Calculations on an O atom (bonded to 2 In and 1 Zn; to 2 In and 2 Zn without the defect; 3.36 Å from the defect) at an O vacancy (charge 0; the missing O was bonded to 1 In and 3 Zn; nearest metals In at 1.5 Å, Zn at 1.5 Å, Zn at 2.4 Å, Zn at 2.9 Å and In at 3.5 Å) in amorphous In-Ga-Zn-O (In:Ga:Zn = 5:1:6) with r2SCAN (remark: not checked against measurements; a learned potential made the glass; it may ionize in a larger cell; with the core hole its sign may differ) yield an initial-state O 1s core-level binding energy shift relative to the O average in the defect-free film of -0.53 eV and an O 1s binding energy shift in the initial-state approximation, relative to the same atom without the defect of -0.38 eV.
Calculations on an O atom (bonded to 1 In, 1 Ga and 2 Zn; 3.68 Å from the defect) at interstitial H (charge +1; as a hydroxyl; nearest metals Zn at 2.5 Å, Zn at 2.5 Å, In at 2.6 Å, In at 2.8 Å and In at 3.1 Å) in InGaZnO4 in the amorphous state with r2SCAN (remark: not checked against measurements; a learned potential made the glass; includes a lasting rearrangement of the glass; without the cell's charged background, about 0.2 eV higher per unit of positive charge; with the core hole its sign may differ) yield an initial-state O 1s core-level binding energy shift relative to the O average in the defect-free film of 0.22 eV and an O 1s binding energy shift in the initial-state approximation, relative to the same atom without the defect of 0.13 eV.
With r2SCAN, we obtain for an O atom (bonded to 4 In; 2.59 Å from the defect) at interstitial H (charge -1; as H on metal; nearest metals In at 1.9 Å, In at 1.9 Å, Ga at 2.5 Å, Ga at 2.6 Å and In at 3.2 Å) in a-In-Ga-O (cation ratio In:Ga = 2:1) (remark: not checked against measurements; a learned potential made the glass; usually not the lowest form at this charge; includes a lasting rearrangement of the glass; without the cell's charged background, about 0.2 eV higher per unit of positive charge; with the core hole its sign may differ) an initial-state O 1s core-level binding energy shift relative to the O average in the defect-free film of 0.19 eV and an O 1s binding energy shift in the initial-state approximation, relative to the same atom without the defect of 0.09 eV.
Calculations on an O atom (bonded to 2 In and 1 Ga; 2.87 Å from the defect) at interstitial H (charge -1; as H on metal; nearest metals In at 1.8 Å, In at 2.0 Å, Ga at 3.2 Å, In at 3.3 Å and Zn at 3.5 Å) in amorphous In-Ga-Zn oxide (In:Ga:Zn = 10:1:1) with r2SCAN (remark: not checked against measurements; a learned potential made the glass; usually not the lowest form at this charge; without the cell's charged background, about 0.2 eV higher per unit of positive charge; with the core hole its sign may differ) yield an initial-state O 1s core-level binding energy shift relative to the O average in the defect-free film of -0.06 eV and an O 1s binding energy shift in the initial-state approximation, relative to the same atom without the defect of -0.23 eV.